Computed values

Crystal & Case & Functional & Remark & ΔE_r (free gas + empty glass → reacted glass + free gaseous byproduct, < 0 if favorable) [eV] \\
\hline
hydrogenated amorphous silicon carbonitride (SiCN:H) with 39% H (modelled as Si36N22C28H54) & reaction Si-CH3 + HCl → Si-Cl + CH4 of one molecule with one Si-CH3 bond, at one 1.87 Å bond picked as typical, with the attacked Si bonded to 4 C, and the leaving C to 3 H and 1 Si at angles of 111°, 111° and 112° to the bond & PBE0-D3(BJ) on r²SCAN+rVV10 geometries & the same calculation in r2SCAN+rVV10 missed its lab check on reaction energies; the glass is a bond-switching model & -1.28 \\